DFT results

1. monoclinic Hf2N4Zr [Pm], neutral native N interstitial, 28-atom supercell: PBE total spin moment ms of the cell 1 μB, largest local magnetic moment (spin contribution) 0.220 μB
2. trigonal Al2Ga3InN6 [P3m1], neutral Ga vacancy (site 2 of 3), 36-atom supercell: PBE total spin moment ms of the cell 3.005 μB, largest local magnetic moment (spin contribution) 0.496 μB
3. orthorhombic F8FeMg3 [Cmmm], neutral F vacancy (site 2 of 3), 24-atom supercell: PBEsol total spin moment ms of the cell 7.073 μB, largest local magnetic moment (spin contribution) 3.308 μB
4. orthorhombic Al4HfO10Ti [Amm2], substitutional N impurity at the O site (next to 2 Al and 2 Hf), x_N = 10%: WC total spin moment ms of the cell 0.963 μB, largest local magnetic moment (spin contribution) 0.241 μB
5. rhombohedral LuO6Y3 [R3], neutral F in an interstitial position, 30-atom supercell: revPBE total spin moment ms of the cell 1 μB, largest local magnetic moment (spin contribution) 0.128 μB
6. monoclinic CrCuOS [Pm], neutral Cr vacancy (6-fold site), 32-atom supercell: PBEsol (remark: doubtful: the moment doesn't fit the electron count, so bands are partly filled on this k-mesh) total spin moment ms of the cell 2.37 μB, largest local magnetic moment (spin contribution) 2.666 μB
7. tetragonal Cs2O12SrV4 [P4/mmm], substitutional F impurity at the O site (2-fold site), x_F = 8.33%: LAK total spin moment ms of the cell 1 μB, largest local magnetic moment (spin contribution) 0.440 μB
8. monoclinic Ga3InO6 [Cm], substitutional Pb impurity at the Ga site (site 2 of 3), x_Pb = 16.7%: PBEsol (remark: doubtful) total spin moment ms of the cell 0.302 μB, largest local magnetic moment (spin contribution) 0.063 μB
9. hexagonal LiO [P-62m], substitutional N impurity at the O site (site 2 of 2), on 1 of 18 sublattice sites: PBEsol total spin moment ms of the cell 1 μB, largest local magnetic moment (spin contribution) 0.403 μB
10. cubic CoMoSi [F-43m], substitutional Al impurity at the Si site, x_Al = 25%: LAK total spin moment ms of the cell 2.844 μB, largest local magnetic moment (spin contribution) 0.577 μB
11. orthorhombic AlFe2Mn [Immm], substitutional Pt impurity at the Fe site, +0.75% (100) biaxial strain ({110} of the parent cubic lattice), 1 out of 16 replaced: PBE total spin moment ms of the cell 0.054 μB, largest local magnetic moment (spin contribution) 2.392 μB
12. rhombohedral Cl3Sc [R-3], neutral Sc vacancy, 32-atom simulation cell, +1.5% equibiaxial strain parallel to (0001): r2SCAN+rVV10 total spin moment ms of the cell 3 μB, largest local magnetic moment (spin contribution) 0.402 μB
13. orthorhombic GeO4Si [P21212], neutral Ge vacancy, 24-atom supercell: PBE total spin moment ms of the cell 4 μB, largest local magnetic moment (spin contribution) 0.473 μB
14. monoclinic HfO8Si3 [C2/m], substitutional N impurity at the O site (site 1 of 3), x_N = 12.5%: LDA total spin moment ms of the cell 1 μB, largest local magnetic moment (spin contribution) 0.566 μB
15. tetragonal As2Fe2K [I4/mmm], neutral As vacancy, 25-atom supercell: LDA (remark: doubtful) total spin moment ms of the cell 6.904 μB
16. rhombohedral AgF4La [R-3m], neutral native F interstitial, 24-atom supercell: PBE (remark: doubtful) total spin moment ms of the cell 0.001 μB, largest local magnetic moment (spin contribution) 0.000 μB